{"compound": "Sr-doped rock-salt CaO (4 Sr replacing Ca in 16 formula units)", "system": "one quasi-random cell, stress-free, space group Fmm2, pseudocubic axes a ≤ b ≤ c", "method": "PBEsol on r2SCAN+rVV10 geometries", "remark": "not checked against measurements", "site-averaged aa component of the O Born effective charge tensor [e]": -2.39, "average O Born charge Z* parallel to b [e]": -2.39, "mean cc component of the Born effective charge tensor of O [e]": -2.38}
{"compound": "amorphous In-Ga oxide (In:Ga = 3:1)", "system": "O atom (bonded to 3 In and 1 Ga; to 2 In and 1 Ga without the defect; 3.60 Å from the defect) at an O vacancy with one H 2.3 Å away (charge -1; as H on metal; the missing O was bonded to 4 In; the metals nearest to the vacant site are Ga at 1.6 Å, In at 2.2 Å, In at 2.3 Å, In at 2.6 Å and In at 3.7 Å)", "method": "r²SCAN", "remark": "such values missed their lab check; a learned potential made the glass; it may ionize in a larger cell; metals trap two of the electrons, and in HSE06 such forms are almost never as stable as charge +1", "nuclear quadrupole coupling constant C_Q of ¹⁷O [MHz]": -2.31, "asymmetry parameter of the nuclear quadrupole interaction": 0.78}
{"compound": "amorphous InGaZnO4 (cooled at 3 K/ps)", "system": "O atom (bonded to 2 In and 1 Ga; 2.82 Å from the defect) at an O vacancy holding one H (charge -1; as H on metal; the missing O was bonded to 3 Ga; nearest metals Ga at 1.7 Å, Ga at 2.0 Å, Ga at 2.2 Å, Ga at 3.0 Å and Zn at 3.3 Å)", "method": "LAK on r2SCAN geometries", "remark": "such values missed their lab check; a learned potential made the glass; metals trap two of the electrons, and in HSE06 such forms are almost never as stable as charge +1", "nuclear quadrupole coupling constant C_Q of ¹⁷O [MHz]": -4.11}
{"compound": "bilayer of GaSe-type In2SSe (S-In-In-Se from the bottom) in AbbA AccA stacking", "system": "sites lettered from the bottom, anions in capitals", "method": "r2SCAN+rVV10", "remark": "not checked against measurements", "E_rel vs. AbbA BaaB stacking [meV per unit cell]": 84.04, "interlayer spacing d (between the facing atomic planes) [Å]": 3.817, "electrostatic potential step Δφ across the slab (vacuum above minus below) [mV]": 371.8}
{"compound": "rutile titanium dioxide", "space_group": "P42/mnm", "system": "Os(Ti) defect, charge 0, spin 1, about D2h symmetry, nucleus: Ti with 6 O at 1.91 to 2.00 Å, 3.59 Å from the atom with the most spin, mean of 4 alike", "method": "PBEsol on HSE06 geometries", "remark": "hardly checked against measurements for such a metal", "⁴⁷Ti isotropic hyperfine coupling constant [MHz]": -0.21, "⁴⁷Ti anisotropic hyperfine coupling b (A∥ = a + 2b) [MHz]": -0.39}
{"compound": "cleavage of H2O2* to 2 OH* on Rh(111) at 1.9 EtCp nm⁻² precoverage", "system": "1.57 nm² cell", "method": "RPBE//rev-vdW-DF2", "remark": "the clean surface's cell may differ in width; the clean surface's value is doubtful", "transition-state energy relative to that on the clean surface, both referenced to the gas phase [eV]": 0.05}
{"compound": "low quartz (silica)", "system": "Na(i)–S(O) center, charge 0, spin 1/2, about C1 symmetry, nucleus: S with 2 Si at 2.06 to 2.24 Å and 1 Na at 2.69 Å, part of the defect, 2.24 Å from the atom with the most spin", "method": "r2SCAN on HSE06 geometries", "e²Qq/h of ³³S [MHz]": -18.7, "integrated spin magnetization in the atom's Voronoi volume [electrons]": 0.025}
{"compound": "diamond (carbon)", "system": "N(i) defect, charge 0, C2v symmetry, local vibrational mode: the 2nd highest of 2", "method": "r²SCAN", "isotopic shift in harmonic frequency on replacing the defect's ¹⁴N with ¹⁵N [cm-1]": -24.6}
{"compound": "a-In–Ga–Zn–O with cation ratio In:Ga:Zn = 1:2:1", "system": "O atom (bonded to 3 Ga; 2.61 Å from the defect) at interstitial H (charge -1; as a hydroxyl; nearest metals In at 2.7 Å, In at 2.9 Å, Ga at 3.1 Å, Ga at 3.2 Å and In at 3.2 Å)", "method": "r²SCAN", "remark": "not checked against measurements; a learned potential made the glass; metals trap two of the electrons, and in HSE06 such forms are almost never as stable as charge +1; includes a lasting rearrangement of the glass; without the cell's charged background, about 0.2 eV higher per unit of positive charge; with the core hole its sign may differ", "initial-state O 1s binding energy relative to the average for oxygen in the defect-free film [eV]": -0.08, "initial-state O 1s core-level shift (CLS) from the same atom's binding energy in the pristine structure [eV]": 0.14}
{"compound": "breaking of the Sn-O bond in a cluster model of SnO2, Sn(OH)3-OSn(OH)3, on reaction with HF2⁻ in the aqueous phase", "system": "2 further explicit waters, etchant at 1 mol/L, a path on which the metal first binds the new group", "method": "r2SCAN-D4/SMD//B3LYP-D4", "remark": "this method missed its lab check; the metal has fewer neighbors than in many solids, so may react far more easily than its film; the metal may hold too few waters; ωB97M-V's barriers on metals are below measured ones; forms with a further bridge, which can be much lower, were left out", "Gibbs energy of activation at 25 °C taken as the largest increase from the reactants or any preceding minimum [kJ mol⁻¹]": 56.9, "lg(k/s⁻¹) per bond from Eyring theory at 25 °C and c(etchant) = 1 mol/L": 2.8}
{"compound": "SiC", "space_group": "F-43m", "system": "Nb on Si's site at the Si core of the 90° Shockley partial, Burgers vector 1/6⟨112⟩, line along ⟨110⟩, glide plane (111), core structure: glide set, with the double-period reconstruction, one defect per 12.3 Å of line", "method": "r²SCAN", "remark": "this method missed its lab check in Si", "E_b to the dislocation (E_b > 0 attractive), E_F − E_VBM = 0.52 eV [eV]": 0.96, "E_b to the dislocation (E_b > 0 attractive), E_F − E_VBM = 1.72 eV [eV]": 1.31}
{"compound": "reaction Ru(dmpd)2* → Ru(dmpd)* + dmpd* on Ru(0001) precovered with 0.6 dmpd per nm²", "system": "1.59 nm² cell, dmpd: 2,4-dimethylpentadienyl", "method": "optB88-vdW//rev-vdW-DF2", "remark": "the same calculation in rev-vdW-DF2 missed its lab check on clean surfaces' barriers; the path may rise further; only an estimate, as no saddle converged", "intrinsic activation energy of the surface step, from the adsorbed reactant [eV]": 1.07}
{"compound": "a-In–Ga–Zn–O with cation ratio In:Ga:Zn = 1:4:1", "system": "O atom (bonded to 2 In, 1 Ga and 1 Zn; 3.26 Å from the defect) at interstitial H (charge -1; as a hydroxyl; nearest metals Ga at 2.5 Å, In at 2.7 Å, In at 2.8 Å, In at 3.2 Å and Ga at 3.2 Å)", "method": "HSE06 on r2SCAN geometries", "remark": "such values missed their lab check; a learned potential made the glass; metals trap two of the electrons, and in HSE06 such forms are almost never as stable as charge +1", "nuclear quadrupole coupling constant C_Q of ¹⁷O [MHz]": -3.15}
{"compound": "zirconium carbide (ZrC)", "space_group": "Fm-3m", "system": "Ir diffusing by the vacancy mechanism, on C's site, paired with a vacancy of C", "method": "RPBE on r2SCAN geometries", "remark": "not checked against measurements; activation energies built on it missed their lab check", "E_m (3D) [eV]": 2.45, "highest transition-state energy among the impurity hops, referenced to the ground-state impurity–vacancy complex [eV]": 1.00}
{"compound": "bare C54-TiSi2(001)", "system": "C atom (bonded to 3 H and N; one of 8 alike) of intact adsorbed Zr(NMe2)4, coverage 0.64 per nm²", "method": "r2SCAN+rVV10", "remark": "the thin slab distorts; the surface is metastable, as it has a lower form; a bond of the surface opens", "shortest C-H bond distance [Å]": 1.09, "d_max(C–H) [Å]": 1.10, "C-N bond distance [Å]": 1.48, "Δz above the uppermost heavy atom of the adsorbate-free surface [Å]": 3.1}
{"compound": "bare NiAl(110) surface", "system": "ordered monolayer of the carboxylic acid C11H5F17O2 (R-COOH → RCOO* + ½ H2, R = 1H,1H,2H,2H-perfluorodecyl), 3.46 molecules per nm², 2 per cell", "method": "rev-vdW-DF2", "remark": "this kind of calculation missed its lab check", "ML thickness (top atom of uncoated substrate to top atom of film, leaving out H) [Å]": 14.4}
{"compound": "the gas-phase oxidative addition CuCp + SiH2Cl2 → Cu(SiH2Cl)CpCl", "method": "PW6B95-D3(BJ)//ωB97X-D3(BJ)", "remark": "the same calculation in ωB97M-V missed its lab check on transition metals' reaction enthalpies; a species has a lower, rearranged form; the bond is only partly broken in the product", "Δ_rH(298 K) [kJ mol⁻¹]": -47.6}
{"compound": "Cl-terminated Si0.5Ge0.5(100)-(2×1) (one Cl per dimer atom)", "system": "surface Ge atom (bonded to 3 Si, and to C of the adsorbate; 1.9 Å below the adsorbate-free surface's top heavy atom) beside reacted GaEt3 (split into C4H10ClGa (with Cl from the slab, on Cl) and C2H5 (on Ge)), coverage 0.82 per nm²", "method": "r2SCAN on r2SCAN+rVV10 geometries", "remark": "one random arrangement of the alloy; other products may be lower", "Bader charge on Ge in the ground state [e]": 0.23, "Ge Bader charge (core-hole state, incl. hole charge) [e]": -0.43}
{"compound": "gallium arsenide (GaAs)", "system": "O(As)–Ga(As) center, charge 0, spin 1/2, about C1 symmetry, nucleus: As with 4 Ga at 2.46 to 2.52 Å, 3.77 Å from the atom with the most spin", "method": "PBEsol on HSE06 geometries", "quadrupole coupling constant e²qQ/h of ⁷⁵As [MHz]": 31.4, "integrated spin magnetization in the atom's Voronoi volume [electrons]": 0.072}
{"compound": "gaseous AsHF2", "system": "name: difluoroarsine", "method": "binary-encounter-Bethe (BEB) theory on G0W0 levels//ωB97X-D3(BJ)", "remark": "not checked against measurements", "electron-impact TICS at 12 eV [Å²]": 0.0544, "electron-impact TICS at 15 eV [Å²]": 0.343, "electron-impact TICS at 20 eV [Å²]": 1.39, "electron-impact TICS at 30 eV [Å²]": 3.29, "electron-impact TICS at 50 eV [Å²]": 5.13, "electron-impact TICS at 70 eV [Å²]": 5.77}
{"compound": "molybdenum phosphide (MoP)", "space_group": "P-6m2", "system": "free-standing (11-20) slab, 0.65 nm thick,, 4 atomic layers, with 5.6 Cl atoms/nm² adsorbed in an ordered layer on the top face", "method": "RPBE on rescaled r2SCAN geometries", "remark": "this method missed its lab check on elements' work functions", "(Φ_top + Φ_bottom)/2 [eV]": 4.66}
{"compound": "baddeleyite-type hafnium oxide", "system": "B(i) defect, net spin 1 μB at charge +2 and 0 μB at charge +1, in a metastable form at charge +1", "method": "HSE06 + one-dimensional multiphonon theory", "remark": "one charge is never the lowest (negative U); other routes probably dominate; such values missed their lab check badly, and real capture can be far faster", "direct NMP electron capture cross section, 300 K, charge state +2 [cm²]": 8e-15, "direct NMP electron capture cross section, 150 K, charge state +2 [cm²]": 8e-15, "C_n (300 K, direct multiphonon capture, defect charge q = +2 before capture) [cm³/s]": 7.5e-08, "activation energy of the electron capture cross-section near 300 K, charge state +2 [eV]": 0.01}
{"compound": "SiI2N(C(CH3)(NCH3))(CH3)* → Me-amd* + SiI2* on the Co/Si-terminated CoSi2(110) surface", "system": "Me-amd: N,N'-dimethylacetamidinate", "method": "harmonic transition-state theory on r2SCAN+rVV10//rev-vdW-DF2", "remark": "the same calculation in rev-vdW-DF2 missed its lab check on barriers; an adsorbate has partly split", "log10 of the reverse rate constant in s⁻¹ at 300 °C, per site at unit coverages": 6.0}
{"compound": "bare NiO(100) surface", "system": "etch step SOCl2(g) → Cl (on 1 Ni) + SOCl (on 2 Ni and 1 O), with the surface's Ni-O parted (SOCl2 breaking its S-Cl bond), 1.38 nm² cell", "method": "HSE06-D3(BJ)//r2SCAN+rVV10", "remark": "not checked against measurements; no Hubbard U; the path starts from an adduct; the saddle covers only a later part of the step; the saddle covers only part of the step; the saddle may be that of another motion", "backward reaction barrier [eV]": 0.21}
{"compound": "a-InZnO (In:Zn = 2:1)", "system": "O atom (bonded to 1 In and 3 Zn; 2.64 Å from the defect) at two interstitial H from a split H2 (charge 0; as one H on metal and a hydroxyl; the metals nearest to either H are Zn at 1.7 Å, In at 2.1 Å, In at 2.6 Å, In at 2.8 Å and In at 2.9 Å)", "method": "r²SCAN", "remark": "such values missed their lab check; a learned potential made the glass", "nuclear quadrupole coupling constant C_Q of ¹⁷O [MHz]": -1.44, "asymmetry parameter of the nuclear quadrupole interaction": 0.53}
{"compound": "interstitial O2 molecule in amorphous In-Ga-Zn oxide (In:Ga:Zn = 3:1:2)", "method": "DD-PBE0", "remark": "a learned potential made the glass; not checked against measurements, and a related check on crystals missed", "standard deviation of the effective correlation energy (U) for sites next to voids [eV]": 0.45}
{"compound": "Si2N2O/Si(001) interface with a nearby oxygen vacancy", "system": "1.9 Å into the amorphous Si2N2O from interface 1, at a site bonded to 2 Si", "method": "HSE", "remark": "one site in one model; one charge is only metastable; this method missed its lab check; includes rebonding", "mass-weighted distortion ΔQ (+1/0) [amu^½ Å]": 8.3}
{"compound": "ruthenium monosilicide (RuSi)", "space_group": "Pm-3m", "system": "Mn diffusing by the vacancy mechanism, on Ru's site, paired with a vacancy of Ru", "method": "r²SCAN", "q_Bader(Mn) at the transition state [e]": -0.08, "local magnetic moment on Mn in the transition state [μ_B]": 0, "saddle-point relaxation volume [Å^3]": -1.1, "closest Mn-Si contact in the saddle-point configuration [Å]": 2.27, "closest Mn-Ru contact in the saddle-point configuration [Å]": 2.89}
{"compound": "IrAl (CsCl prototype), Σ3 (111)[1-10] symmetric tilt grain boundary, Ta on Ir site", "system": "substituting on the most compressed Ir site, one solute atom per 0.62 nm²", "method": "r²SCAN", "remark": "not checked against measurements", "E_seg vs. substitutional solute in bulk IrAl (E_seg < 0: segregation favored) [eV]": -1.31}
{"compound": "a-GaZnO (Ga:Zn = 5:1)", "system": "O atom (neighbours Ga at 1.87 Å (which has 4 O), Ga at 1.91 Å (4 O), Ga at 1.93 Å (4 O); 1.81 Å from the defect) at an O vacancy (charge +2; the missing O was bonded to 2 Ga and 2 Zn; nearest metals Ga at 2.2 Å, Ga at 2.4 Å, Zn at 2.5 Å, Zn at 2.7 Å and Ga at 3.0 Å)", "method": "r2SCAN with a full core hole", "remark": "such values missed their lab check; a learned potential made the glass; includes a lasting rearrangement of the glass", "O K-edge onset energy relative to that of the same atom in the defect-free cell [eV]": 0.36, "O K-edge XANES centroid shift (same atom, with defect minus without) [eV]": -0.61}
{"compound": "gallium nitride (GaN)", "space_group": "P63mc", "system": "N primary knock-on atom (PKA), wurtzite structure, bonded to 4 Ga, 192-atom cell at 0 K, kicked about 3° off [10-10], 59° from pointing at a bonded neighbour, on a line that passes 0.5 Å from the Ga atom 3.7 Å ahead", "method": "r2SCAN molecular dynamics", "peak kinetic energy of the most energetic secondary recoil for a primary recoil of 11.9 eV [eV]": 1.8, "peak kinetic energy of the most energetic secondary recoil for a primary recoil of 14.3 eV [eV]": 2.0, "peak kinetic energy of the most energetic secondary recoil for a primary recoil of 17.2 eV [eV]": 2.2, "peak kinetic energy of the most energetic secondary recoil for a primary recoil of 18.8 eV [eV]": 4.6, "peak kinetic energy of the most energetic secondary recoil for a primary recoil of 20.6 eV [eV]": 2.4}
{"compound": "F dopant at the O site of amorphous Ga-Zn-O with cation ratio Ga:Zn = 1:1", "system": "at an O site originally bonded to Ga at 1.80 Å, Zn at 1.85 Å, Zn at 1.96 Å", "method": "HSE", "remark": "a learned potential made the glass; not checked against measurements; one site in one model; includes a lasting rearrangement of the glass", "Fermi level, counted upwards from the conduction band minimum, at which the ion takes two electrons and parts into a neutral O vacancy and a distant ion (charge +1) [eV]": -0.28}